DFT results

formula, symmetry, system, method, calculated lowest direct band-gap energy E_dir [eV], measured
MgHgZn3Te5, R3m, -, LAK, 0.918, -
high-temperature Ru2Ge3, -, "(001) plane strained biaxially by +1.5%, remaining dimensions unchanged", HSE06@PBE, 0.747, "unstrained Ru2Ge3 (tetragonal (high-temperature), P-4c2): band gap = 0.34 eV (high-temperature phase, from resistivity, resistivity vs temperature)"
rock-salt potassium bromide, Fm-3m, at 2 gigapascals, GW (G0W0 from PBE), 7.253, "KBr (NaCl structure, Fm-3m) at ambient pressure: band gap = 7.5 eV (approximate value)"
B3 beryllium selenide, -, "-3.6% [111] uniaxial strain, lateral dimensions fixed", GW (G0W0 from LDA), 5.467, "unstrained BeSe (zincblende, F-43m): smallest direct gap = 5.5 eV (direct gap at zone centre)"
Mo4STe7, Cm, (001) in-plane biaxial strain of -2%, rev-vdW-DF2, 0.778, -
Hf2ZrTiS8, I-42m, -, DFT (PBEsol), 0.676, -
CdAlTlTe4, I-4, -, DFT (PBE), 0.527, -
CuAu-I GaAlAs2, -, (001) in-plane biaxial strain of -1.5%, HSE06@PBE, 1.666, -